Calculated properties

[r2SCAN-L] Ti6AlSb2 (P-62m) (remark: doubtful: it includes the strain energy of another functional's geometry): heat of formation = -0.42 eV atom⁻¹